DFT results

1. (10-10) face of GaN with no adsorbed species, recoil ejection of N from the surface, kick 50° from the outward normal at a random open azimuth to the N atom, which has 3 N-Ga bonds to the surface and is outermost, 0.99 nm² cell at 0 K, one trajectory after a recoil of 8.592 eV: r²SCAN molecular dynamics kinetic energy of N along the surface normal at t = 7.93 fs 3.32 eV, kinetic energy of N along the surface normal at t = 15.35 fs 2.36 eV, kinetic energy of N along the surface normal at t = 25.76 fs 1.56 eV, kinetic energy of N along the surface normal at t = 36.53 fs 1.08 eV, kinetic energy of N along the surface normal at t = 52 fs 0.67 eV, kinetic energy of N along the surface normal at t = 69.11 fs 0.45 eV